DFT results

| Formula | Symmetry | System | Functional | Theoretical widest gap near the Fermi level [eV] | Theoretical gap between filled and empty levels [eV] |
|---|---|---|---|---|---|
| Cd4SSe3 | Pmm2 | Bi-on-Cd substitution (next to 1 S and 3 Se), sublattice concentration 1/16 | PBEsol | 0.957 | 0.000 |